Computed values

Tl2BaTe2 [R-3m]
functional: DD-r2SCANH with spin-orbit coupling
calculated band-gap energy: 1.8 eV

orthorhombic BaCu3O4 [Cmmm, No. 65]
functional: r2SCAN
theoretical density: 5.45 g cm⁻³
decomposition energy ΔEd (compound minus competing phases): 11 meV per atom
atomization energy per atom: 4.44 eV per atom

EuHg3 [P63/mmc]
functional: r2SCAN
elastic shear modulus: 13 GPa
Young's modulus E: 35 GPa

V2IrC [P63/mmc]
functional: r2SCAN
E_f: -0.6 eV per atom